| formula | space group | functional | remark | net magnetic moment [μB/atom] |
|---|---|---|---|---|
| Ti2CO | P4/nmm | DFT (r2SCAN) | - | 0.0 |
| Ti2TaOs2Ag2 | I4/mmm | DFT (r2SCAN) | the magnetic order is undecided | 0.1 |
| PdGeSb | P2_13 | DFT (r2SCAN) | - | 0.0 |
| NaSn6Ge24MoTe32 | Cm | r2SCAN+rVV10 | - | 0.0 |
| Y2Hf3N6 | C2/m | hybrid DFT (HSE06) | - | 0.0 |
| CuBe2AlS4 | Pmn2_1 | DFT (r2SCAN) | - | 0.0 |
| Pd5B | P2_1/c | DFT (r2SCAN) | - | 0.0 |
| Ti18Mo6N23 | Pmmm | DFT (r2SCAN) | - | 0.0 |
| Zr19N20 | R-3m | DFT (r2SCAN) | - | 0.0 |
| Cs3Li2SiSe2 | P-42m | r2SCAN+rVV10 | - | 0.0 |
| MgMoN2 | P-6m2 | DFT (r2SCAN) | - | 0.0 |
| Nb3Co2Au3 | P4/mmm | DFT (r2SCAN) | - | 0.0 |
| Cu15Cd8InSi8Te8S24 | P1 | r2SCANh | - | 0.0 |
| SiC | Pnnm | HSEsol | - | 0.0 |
| Ti8Pt8InSi7 | F-43m | DFT-PBEsol | - | 0.0 |
| Si4O7Te | P-62c | DFT (r2SCAN) | - | 0.0 |
| BiHf17Sn6O48 | P2 | DFT (r2SCAN) | - | 0.0 |
| NaFe7Co16Sn7P | F-43m | DFT (r2SCAN) | - | 1.3 |
| Ca3PbCdS5 | Cm | DFT (r2SCAN) | - | 0.0 |
| LaC7 | C2/m | r2SCAN+D4 | - | 0.0 |
| ordered Cd0.5Zn0.5SiAs2 | I-4 | r2SCAN+rVV10 | - | 0.0 |
| NiBe16Si16As32 | P1 | DFT (r2SCAN) | - | 0.0 |
| Ni2TlP2 | I4/mmm | DFT (r2SCAN) | - | 0.0 |
| Pt2AuCrO6 | C2/m | r2SCAN+U | the magnetic order is undecided | 0.3 |